Computed values

Compound; Symmetry; Functional; Result
Nb4Co3Ni3Cu2; Pm; TASK; D(E) averaged from about 0.4 eV below to about 0.4 eV above EF 1.139 states/eV per atom
MgMnBr6; P312; mTASK; total magnetic moment per atom 0.4 μB/atom